DFT results

compound & functional & minimum adsorbate–surface Si–Ti distance [Å] & minimum adsorbate–surface H–Ti distance [Å] & C–H bond length in the adsorbate [Å] & C–Si bond length in the adsorbate [Å] & longest Si-H bond length in the adsorbate [Å] \\
\hline
SiH$_{3}$CH$_{3}$ on (131)-oriented C54 TiSi$_{2}$ with a mixed Si/Ti terminating layer (crystal axes chosen so that a < b < c) & rev-vdW-DF2 & 2.69 & 1.84 & 1.10 & 1.89 & 1.67 \\